With HSE, we obtain for interstitial H near the interface of SiO$_2$ on Si$_{0.75}$Ge$_{0.25}$(001) strained to Si (d = 0.9 Å from interface 2 into a-SiO$_2$, bonding: 1 O (q = +1), 1 Si (q = -1)) (remark: one site in one model; its rebonding leaves an atom further out short of a bond; this method missed its lab check) a defect transition level (+1/0) above E$_V$ of Si$_{0.75}$Ge$_{0.25}$ of 0.60 eV, an E$_C$ − E$_t$ (+1/0, Si$_{0.75}$Ge$_{0.25}$) of 0.31 eV, a defect level (+1/0) above E$_V$ of a-SiO$_2$ of 4.93 eV and a trap depth below the conduction band of amorphous SiO$_2$, +1/0 transition of 2.54 eV.

With HSE, we obtain for Ni$_{\mathrm{i}}$ in alpha-Al$_2$O$_3$ (space group R$\bar{3}$c, rhombohedral) (charge +3, spin 1/2, about Ci symmetry, nucleus: O with 1 Ni at 1.85 Å and 4 Al at 1.91 to 2.17 Å, 1.85 Å from the atom with the most spin, mean of 2 alike) an oxygen-17 hyperfine interaction tensor eigenvalue closest to zero of -9.65 MHz, an intermediate-magnitude principal value of the ¹⁷O hyperfine tensor of -10.0 MHz, a largest-magnitude principal value of the ¹⁷O hyperfine tensor of -12.8 MHz and a core-polarization contribution to the ¹⁷O isotropic hyperfine coupling constant of -0.77 MHz.

With RPBE//rev-vdW-DF2, we obtain for CH$_3$OH/Ru(10$\bar{1}$5) precovered with p-cymene at a density of 0.6 nm⁻² (1.69 nm² cell, cymene: p-cymene) (remark: the same calculation in rev-vdW-DF2 missed its lab check on clean surfaces; the search may have missed a lower arrangement of the layer; the clean surface's cell may differ in width) a ΔE$_{ads}$ relative to the clean surface (positive = weaker adsorption) of 0.11 eV.

With r²SCAN, we obtain for a free-standing 1.75 nm thick (100) film of CoSi (space group P213) (32 atomic layers, both faces Co/Si-terminated and cut 0.87 Å above the next Co/Si layer, with 5.2 H atoms/nm² adsorbed in an ordered layer on the top face, 300 K, current along the more conductive in-plane <100> axis, by projection on atomic spheres) (remark: magnetic here, unlike the bulk, perhaps spuriously; functionals differ widely on its moments) a relative contribution of atomic layer 24 from the top (cobalt) to the ballistic conductance of 6.1 %, a relative contribution of atomic layer 25 from the top (cobalt) to the ballistic conductance of 6.4 %, a relative contribution of atomic layer 26 from the top (silicon) to the ballistic conductance of 0.5 %, a relative contribution of atomic layer 27 from the top (silicon) to the ballistic conductance of 0.4 %, a relative contribution of atomic layer 28 from the top (cobalt) to the ballistic conductance of 5.9 % and a relative contribution of atomic layer 29 from the top (cobalt) to the ballistic conductance of 11.2 %.